DFT results

Y₅As₃ [P6₃/mcm], point defect Sr_{Y} (15-fold site), on 1 of 20 sublattice sites / HSE06 / ΔE_sub 0.83 eV
SrCuMnSe₃(010) slab [P2₁/m], t_film = 7.8 Å / PBEsol / density of states within about 0.2 eV of the Fermi energy 0.311 states/eV per atom / spin polarization near the Fermi level 99.23 % / maximum local spin moment 3.568 μ_B